First-principles data

Calculations on the Ca-La-Cu-Ga compound CaLaCuGa (F4̄3m, #216) with GGA-PBEsol yield a lowest Γ-point phonon frequency excluding acoustic modes (imaginary reported as negative) of 72.10 1/cm.